With B3LYP-D4/C-PCM, we obtain for the initial intermediate in the aqueous NH₃-mediated hydrolysis of the Si-N linkage in Si(NHSiH₃)(NH₂)₂-NH₂ (a molecular model of silicon nitride) (3 further explicit waters, etchant at 1 mol/L, associative path; at this point: adduct) an interatomic distance r(Si-N) for the bond to the departing group of 1.870 Å, a silicon–oxygen distance in the new bond of 1.847 Å and an entering group–reaction centre–leaving group bond angle of 176 deg.
Calculations on the first intermediate in the aqueous cleavage of the Si-N bond of Si(NH2)(OH)2-NHSiH3 (a cluster model of silicon nitride) by H2F3⁻ (3 further explicit waters, etchant at 1 mol/L, associative path; at this point: adduct) with B3LYP-D4/C-PCM yield an interatomic distance r(Si-N) for the bond to the departing group of 1.728 Å, a silicon–fluorine distance in the new bond of 1.711 Å and an entering group–reaction centre–leaving group bond angle of 91 deg.
With B3LYP-D4/C-PCM, we obtain for the third transition state in the aqueous cleavage of the Si-N bond of Si(NHSiH3)(NH2)2-NH2 (a cluster model of silicon nitride) by two HF (3 further explicit waters, etchant at 1 mol/L, its parts already together, associative path; at this point: Si-O forms and H transfer) an interatomic distance r(Si-N) for the bond to the departing group of 1.763 Å, a magnitude of the imaginary vibrational frequency of 71 cm^-1, a r(Si–O, forming) of 2.623 Å and an angle of the bond being formed to the leaving-group bond of 81 deg.
With B3LYP-D4/C-PCM, we obtain for the third transition state in the aqueous cleavage of the Si-N bond of Si(OH)3-NHSiH3 (a cluster model of silicon nitride) by F⁻ (6 further explicit waters, etchant at 1 mol/L, associative path; at this point: H transfer) an interatomic distance r(Si-N) for the bond to the departing group of 2.029 Å and a magnitude of the imaginary vibrational frequency of 525 cm^-1.
Calculations on the second transition state in the aqueous cleavage of the Si-N bond of SiCl(OH)2-NHSiH3 (a cluster model of nitride with leftover Cl) by H3PO4 with H3O⁺ (3 further explicit waters, etchant at 1 mol/L, its parts already together, associative path; at this point: Si-N breaks) with B3LYP-D4/C-PCM yield an interatomic distance r(Si-N) for the bond to the departing group of 2.565 Å and a magnitude of the imaginary vibrational frequency of 144 cm^-1.
Calculations on TS1 for Si–N bond cleavage in Si(OH)₃–NHSiH₃ (silicon nitride cluster model) by OH⁻ in water (4 further explicit waters, etchant at 1 mol/L, associative path; at this point: Si-O forms and H transfer) with B3LYP-D4/C-PCM yield an interatomic distance r(Si-N) for the bond to the departing group of 1.729 Å, a magnitude of the imaginary vibrational frequency of 158 cm^-1, a r(Si–O, forming) of 2.457 Å and an angle of the bond being formed to the leaving-group bond of 81 deg.
With B3LYP-D4/C-PCM, we obtain for the SiF₃-NHSiH₃ cluster model of silicon nitride at the third transition state of Si–N cleavage by H₃PO₄(aq) (6 further explicit waters, etchant at 1 mol/L, associative path; at this point: Si-O forms) an interatomic distance r(Si-N) for the bond to the departing group of 1.909 Å, a magnitude of the imaginary vibrational frequency of 81 cm^-1, a r(Si–O, forming) of 3.068 Å and an angle of the bond being formed to the leaving-group bond of 91 deg.
With B3LYP-D4/C-PCM, we obtain for TS-1 of the aqueous Si–N bond cleavage of Si(NH₂)₂(OH)–N(SiH₃)₂ (cluster representing Si3N4) by OH⁻ with N(CH₃)₄⁺ (3 further explicit waters, etchant at 1 mol/L, its parts already together, associative path; at this point: Si-O forms and H transfer) an interatomic distance r(Si-N) for the bond to the departing group of 1.772 Å, a magnitude of the imaginary vibrational frequency of 134 cm^-1, a r(Si–O, forming) of 2.546 Å and an angle of the bond being formed to the leaving-group bond of 174 deg.